Computed values

La2MgAg4Al3 (P-4m2) by r²SCAN → electrons per atom (filled shells, Al 3p) 2.6, band centre from the Fermi level (filled shells, Al 3p) -2.09 eV
Hf2ON2 (P1, no. 1) by r²SCAN → electrons per atom (filled shells, Hf 5d) 1.9, band centre from the valence band top (filled shells, Hf 5d) -3.45 eV, electrons per atom (filled shells, O 2p) 5.0, band centre from the valence band top (filled shells, O 2p) -4.24 eV, electrons per atom (filled shells, N 2p) 4.2, band centre from the valence band top (filled shells, N 2p) -2.30 eV